Computed values

Hf_Mo-V_S defect pair in a free-standing 2H-MoS₂ monolayer
functional: rev-vdW-DF2
remark: not checked against measurements
pairing energy (isolated defects minus complex) for neutral pair from neutral constituents: 0.20 eV

diamond cubic Si (#227), (As_{Si}–Pt_{Si}) defect complex, charge -1, spin 1, about C3v symmetry, nucleus: Si with 4 Si at 2.36 Å, 7.69 Å from the atom with the most spin, mean of 6 alike
functional: DD-PBE0 on HSE06 geometries
remark: the ground state is unsure; sensitive to the k-mesh
∫(ρ↑ − ρ↓) dV over the atom's Voronoi cell: 0.014 electrons

a-InGaZnO₄ (cooling rate 270 K/ps), O atom (bonded to 3 In and 1 Zn; to 2 In and 2 Zn without the defect; 3.78 Å from the defect) at an O vacancy (charge +2; the missing O was bonded to 1 In, 1 Ga and 2 Zn; nearest metals Zn at 1.6 Å, In at 2.3 Å, Zn at 2.3 Å, Ga at 2.7 Å and In at 3.4 Å)
functional: HSE06 on r2SCAN geometries
remark: such values missed their lab check; a learned potential made the glass
oxygen-17 quadrupolar coupling C_Q: 3.28 MHz

otherwise H-terminated Si(001)-(2×1) with a top layer of Ge, reaction SiH2* → Si* + H2(g) (elimination from an adsorbed fragment; the group's H leaves with one of its own H atoms) bridging the two atoms of one dimer (Ge and Ge), 2.36 nm² cell
functional: RPBE//r2SCAN+rVV10
remark: not checked against measurements
ΔE to the non-interacting products (reaction energy): 1.19 eV
reaction energy with products still adsorbed: 1.21 eV
energy of desorption of the gaseous product: -0.02 eV

C-doped stepped Ru(101̄5) (one dopant atom on the Ru site 3.9 Å below the surface), C relaxes off the site
functional: BEEF-vdW on rescaled rev-vdW-DF2 geometries
remark: the same calculation in rev-vdW-DF2 missed its lab check on pure metals
substitutional incorporation energy (C supplied by gaseous CH₄ minus 2 H₂, displaced Ru going to crystalline Ru): 4.28 eV

gas-phase dissociation IrCp(N2) → IrCp + N2
functional: ωB97M-V//ωB97X-D3(BJ)
remark: not checked against measurements
bond dissociation energy D_0: 1.37 eV

Cu (#225), free-standing 0.83 nm thick (111) film, 4 atomic layers, 300 K, current along [1-21]
functional: RPBE on rescaled r2SCAN geometries
remark: not checked against measurements
conductance per unit width in the ballistic limit: 11.8 G₀/nm
ballistic electrical conductance divided by cross-section area: 1.08 ×10¹⁵ S/m²
area-normalized ballistic conductance relative to bulk: 1.00
ratio of electrical conductivity to that of the bulk for a common constant relaxation time: 0.982

Hf(OMe)4 adsorbed on 4H-SiC(0001), with one OH on each top Si atom, coverage 1.02 per nm², intact
functional: r2SCAN+rVV10
remark: an idealized termination
total Bader charge summed over the adsorbate atoms, net of nuclear charge: 0.06 e
ΔE_vac on adsorption: 0.12 eV